Computed values

When the conversion of surface-bound Si₂H₆ to surface-bound SiH₃SiH₂ and one H adatom on Ru(0001) with acac preadsorbed at an areal density of 1.9 nm⁻² (1.59 nm² cell, acac: acetylacetonate) is calculated with RPBE//rev-vdW-DF2 (remark: an adsorbate has partly split; it may split as it lands), the energy barrier for the surface reaction from the adsorbed initial state is 0.03 eV.
When the reaction HBr* → Br* + H* on Si/Ti-terminated C54-TiSi2(131) (axes a < b < c) is calculated with rev-vdW-DF2 (remark: this method missed its lab check; the saddle is mainly another motion than the bond's breaking), the energy barrier for the surface reaction from the adsorbed initial state is 0.03 eV and the apparent activation energy relative to the gas-phase reactant is -0.20 eV.
When splitting of CHCHCC* into co-products C₂H₂* and C2* on the (110) face of molybdenum is calculated with RPBE//rev-vdW-DF2, the energy barrier for the surface reaction from the adsorbed initial state is 0.31 eV.
When the reaction H2* → 2 H* on Si-terminated CoSi2(111) precovered with 8.1 Cl per nm² (1.12 nm² cell) is calculated with RPBE//rev-vdW-DF2 (remark: the surface itself rearranges; DFT didn't follow the whole path), the energy barrier for the surface reaction from the adsorbed initial state is 1.37 eV, the reverse barrier height, Eb,rev, from products at infinite separation on the surface is 1.44 eV and the apparent activation energy relative to the gas-phase reactant is 1.38 eV.
When CH₂CCHCCH(ads) → CH₂CCHCC(ads) + H(ads) on RhAl(110) with mixed Al/Rh termination is calculated with optB88-vdW//rev-vdW-DF2 (remark: the same calculation in rev-vdW-DF2 missed its lab check), the energy barrier for the surface reaction from the adsorbed initial state is 1.15 eV and the apparent activation energy relative to the gas-phase reactant is -1.96 eV.
We ran RPBE//rev-vdW-DF2 on CH₃C(CH)NC(CH₃)NC(CH₂)CH₂* dissociation to CH₃C(C)NC(CH₃)NC(CH₂)CH₂* + H* at the (111) surface of copper and found that its energy barrier for the surface reaction from the adsorbed initial state is 1.97 eV.
We ran rev-vdW-DF2 on the elementary step CH₃C(C)(CH₂)NH₂* + * → CH₃C(CH₂)NH₂* + C* on Co(0001) (remark: this method missed its lab check) and found that its energy barrier for the surface reaction from the adsorbed initial state is 0.58 eV.
We ran r2SCAN+rVV10//rev-vdW-DF2 on the reaction cyclo[CH2CHCHCHCHCH]* → C6H6* + H* on Si-terminated tetragonal WSi2(112) (remark: the same calculation in rev-vdW-DF2 missed its lab check) and found that its energy barrier for the surface reaction from the adsorbed initial state is 0.85 eV.